Calculated properties

## O-vacancy complex with 2 N in place of 2 neighboring O, near the interface between amorphous HfO2 and the amorphous In2O3 beneath it, 2.0 Å into the amorphous HfO2 from interface 1
r²SCAN results
remark: one site in one model; shallow levels aren't counted; the defect moves or rebonds away from this site; a nearby site is lower; a lower state of another sort isn't counted; includes a wider rearrangement of the stack; a more oxidized form may be more stable
q(E_F = E_VBM), a-In2O3: 6 e